Calculated properties

monoclinic BaMgB2O5 (C2) was studied in r2SCAN, where its quadrupole coupling size (Mg) equals 18.5 MHz, its highest NQR line (Mg) equals 5.53 MHz, its field gradient Vzz (B) equals 2.66 ×10²¹ V/m², its field gradient's asymmetry (B) equals 0.44, its quadrupole coupling size (B) equals 2.61 MHz and its highest NQR line (B) equals 1.35 MHz. rhombohedral Cs2KSc3F12 (R-3m) was studied in r2SCAN, where its quadrupole coupling size (K) equals 4.08 MHz, its highest NQR line (K) equals 2.04 MHz, its field gradient Vzz (Sc) equals -5.22 ×10²¹ V/m², its field gradient's asymmetry (Sc) equals 0.15, its quadrupole coupling size (Sc) equals 27.8 MHz and its highest NQR line (Sc) equals 5.94 MHz. BaGa3Ge (I4mm) was studied in r2SCAN, where its quadrupole coupling size (Ge) equals 0.527 MHz and its highest NQR line (Ge) equals 0.088 MHz. Within r2SCAN, Ba2Pd5As4 (Fmmm) is found to have a quadrupole coupling size (As) of 30.7 MHz and a highest NQR line (As) of 16.4 MHz. Within r2SCAN, tetragonal NdTiGe (P4/nmm) is found to have a quadrupole coupling size (Ge) of 10.9 MHz and a highest NQR line (Ge) of 1.82 MHz. Within r2SCAN, trigonal CsV2TeO8 (P-3) is found to have a quadrupole coupling size (V) of 1.67 MHz, a highest NQR line (V) of 0.358 MHz, a field gradient Vzz (Te) of 0.41 ×10²¹ V/m² and a field gradient's asymmetry (Te) of 0.00. rhombohedral MnAu12Al6 (R-3) was studied in r2SCAN, where its quadrupole coupling size (Al) equals 4.09 MHz and its highest NQR line (Al) equals 1.15 MHz. HoCrO4 (I41/a) was studied in r2SCAN+U, where its quadrupole coupling size (O) equals 3.25 MHz and its highest NQR line (O) equals 0.906 MHz.